In6 La1 Pt1 (space group P4/mmm)
functional: DFT-r2SCAN
theoretical bandgap: 0.00 eV

Np2O2Cl4F (space group C2/m)
functional: r²SCAN+U
distance between the nearest neptunium and oxygen atoms: 1.88 Å
distance between the nearest neptunium and fluorine atoms: 2.21 Å
distance between the nearest neptunium and chlorine atoms: 2.69 Å

Li4 Mn1 O6 Pb1 (space group C2)
functional: r²SCAN+U
mh at 2° to [001]: 1.9 m₀
hole mass along the b-axis: 2.6 m₀
hole effective mass at 2 degrees from the direction perpendicular to the bc plane: 4.7 m₀

Se1 Zn1 (space group R3m)
functional: DFT-HSE06
theoretical minimum direct band gap: 2.44 eV
bandgap calculated with spin–orbit coupling (SOC): 2.30 eV
theoretical smallest direct gap including spin–orbit coupling (SOC): 2.30 eV
lab value: Se1 Zn1 (F-43m): band gap 2.8 eV (bulk), band gap 2.7 eV (p-type)

Ta2 V1 (space group Cmcm)
functional: DFT-r2SCAN
electronic DOS at the Fermi energy: 0.52 per eV per atom

C14H9NOS (space group P21)
functional: r²SCAN+rVV10
unsigned quadrupole coupling constant (QCC) of N: 4.07 MHz
position of the highest-frequency peak in the nitrogen NQR spectrum: 3.14 MHz
main component Vzz of the EFG tensor at S: 18.1 ×10²¹ V/m²
EFG asymmetry parameter η at the S site: 0.98
unsigned quadrupole coupling constant (QCC) of S: 30.4 MHz
position of the highest-frequency peak in the sulfur NQR spectrum: 17.5 MHz

Ag1 Cl1 Cs4 I2 (space group P2/m)
functional: r²SCAN+rVV10
formation energy from the elements: -1.38 eV atom⁻¹

Mn5Co6Ge (space group Immm)
functional: DFT-r2SCAN
formation energy from the elements: -0.17 eV atom⁻¹